r2SCAN+D3(BJ) gives CaO$_4$Sc$_2$ [Fd$\bar{3}$m] a static ε$_r$ of 15.8. r2SCAN+D3(BJ) predicts that MgGeP2 [I-42d] (+1.6% uniaxial strain along [001]) has a static ε$_r$ of 10.5. PBEsol gives GaInMg$_4$N$_8$P$_2$ [Pm] a static ε$_r$ of 9.5. PBEsol gives AsBaCa$_8$P$_5$ [P1] a static ε$_r$ of 16.6.